rev-vdW-DF2 predicts that GaCl3 adsorbed on bare Rh(111) (coverage 1.01 per nm², intact) (remark: at best metastable, as a reacted form is lower in r2SCAN+rVV10) has a min. d(Ga–Rh), adsorbate Ga to surface Rh of 2.39 Å.